Simulation summary

## Tl$_{2}$GeCl$_{4}$F$_{2}$ in C2/m
HSE06 results
calculated band gap: 4.13 eV